PBEsol run on ordered In0.125Al0.875N [Cm], neutral aluminum vacancy (site 2 of 5), 32-atom cell, from the pure elements (remark: doubtful) finished: formation energy E_f = 9.14 eV